Calculated properties

1. Sc6CdB2Sb (P4/mmm): PET-OMAD-S (machine-learned potential) (remark: without LO-TO splitting) maximum zone-center phonon frequency (no LO-TO splitting) 505 cm-1
2. Hf5CN4 (No. 87): MACE-MPA-0 (machine-learned potential) (remark: without LO-TO splitting) maximum zone-center phonon frequency (no LO-TO splitting) 545 cm-1